DFT results

vacancy-compensated Zn-doped wurtzite GaN (Zn on 18.8% of cation sites, vacancies on 6.25% of N sites) (0 GPa, Ga39Zn9N45 quasirandom supercell, single configuration) was studied in LDA (remark: not checked against measurements; the gap is narrow, which makes responses unsure), where its piezoelectric coupling coefficient kt^2 equals 2.2 %.